Simulation summary

compound & space group & system & method & result \\
\hline
La$_5$O$_2$NS$_4$ & C2/m & La-site Pm, site 4i at 0.08 0 0.59, in the growth that favours it most & r2SCAN with HSE06 band edges & defect formation energy at the valence band maximum (q = +1) -0.19 eV; defect formation energy at the valence band maximum (q = 0) 0.00 eV; defect formation energy at the valence band maximum (q = -1) 2.38 eV \\
barium titanium sulfide Ba$_2$TiS$_4$ & P2$_1$/m & Ti-site Al & DFT-HSE06 & (−1/+1) transition level above the valence band 0.93 eV; (−1/+1) transition level below the conduction band 2.37 eV \\